Ir$_3$W$_2$Nb in P4/mmm, No. 123 by rev-vdW-DF2 => density of states within about 0.2 eV of the Fermi level 0.622 states/eV per atom